When the strontium magnesium cobalt oxide SrMg14CoO16 [Pmmm] is calculated with r2SCAN+U, the electron effective mass along the b axis is 45 m0. We ran r²SCAN on the scandium bismuth antimonide Sc5Bi2Sb2 [Cmce] and found that its net magnetization is 0.31 μ_B/atom. When Ta2RuPd6 intermetallic [C2/m] is calculated with r²SCAN, the NN Ta–Ru separation is 2.65 angstrom, the NN Ta–Pd separation is 2.66 angstrom and the Pd–Pd nearest-neighbor distance is 2.69 angstrom. We ran r2SCAN+rVV10 on GeO [I4/m] and found that its energy above the hull (EAH) is 242 meV/atom, its cohesive energy is 4.64 eV/atom and its ρ is 4.33 g/cm3. We ran r2SCAN+rVV10 on C28H28CuN2O8 [P-1] and found that its net magnetization is 0.01 μ_B/atom. When the lanthanum tantalum nitride LaTa4N6 [Cmcm] is calculated with r²SCAN, the computed bandgap is 0.00 eV. We ran r²SCAN on Ag6ZnAl intermetallic [P-6m2] and found that its wavelength of the reflectance dip is 420 nm and its reflectance R(λ_dip) is 57 %. We ran r2SCAN+rVV10 on Sc(SeH)Se [Pmn21] and found that its scandium 3d occupation number per atom is 1.6, its hydrogen 1s occupation number per atom is 0.6, its VBM-referenced center of mass of the occupied H 1s partial DOS is -4.85 eV, its selenium 4p occupation number per atom is 4.7 and its VBM-referenced center of mass of the occupied Se 4p partial DOS is -2.55 eV. We ran r2SCAN+rVV10 on the thallium scandium plutonium sulfide Tl3ScPu3S8 [R-3m] and found that its DOS(EF) is 0.52 per eV per atom. When alluaudite-type NaCdIn2(PO4)3 is calculated with r²SCAN, the formation enthalpy is -2.26 eV/atom. When Hg4InBr [P-1] is calculated with r²SCAN, the Re(ε) at 633 nm is 6.4 and the imaginary permittivity ε″ at 633 nm is 23. When BaAu2In intermetallic [Pnma] is calculated with r²SCAN, the indium 5p occupation number per atom is 2.6 and the occupied In 5p band center relative to the Fermi level is -2.72 eV. When TlRaIO6 [P312] is calculated with r²SCAN, the thallium 6s occupation number per atom is 0.8, the VBM-referenced center of mass of the occupied Tl 6s partial DOS is -5.34 eV, the thallium 6p occupation number per atom is 0.7, the VBM-referenced center of mass of the occupied Tl 6p partial DOS is -3.19 eV, the iodine 5p occupation number per atom is 1.5 and the VBM-referenced center of mass of the occupied I 5p partial DOS is -5.58 eV. We ran r2SCAN+rVV10 on C3H5NO3 [P2_1/c] and found that its computed bandgap is 5.15 eV. We ran r²SCAN on Ag2SnF8 [C2/m] and found that its fluorine 2p occupation number per atom is 5.6 and its VBM-referenced center of mass of the occupied F 2p partial DOS is -3.19 eV. We ran r2SCAN shifted to the HSE06 gap + spin-orbit coupling on FrK2Ag3Bi2 intermetallic [R-3m] and found that its real part of the refractive index at 589 nm with the electric field perpendicular to c is 4.05 and its refractive index along the c axis at 589 nm is 4.42.